* Co₂Ga₃ [P-3m1]: r2SCAN density 8.06 g/cm³, energy above competing phases 33 meV/atom, cohesive energy 3.74 eV/atom, states at Fermi level 0.62 per eV per atom